Calculated properties

crystal; case; theory; ¹⁷O A_iso [MHz]; anisotropic ¹⁷O hyperfine coupling constant b (A∥ = a + 2b) [MHz]; spin density integrated over the atom's Voronoi cell [electrons]
monoclinic HfO2; pair made of a Ta-for-Hf substitution and a Sr-for-Hf substitution, charge -2, spin 1/2, about C1 symmetry, nucleus: O with 1 Hf at 1.98 Å, 1 Ta at 2.00 Å and 1 Sr at 2.43 Å, 2.0 Å from the atom with the most spin; PBEsol on HSE06 geometries; 5.35; -2.83; 0.040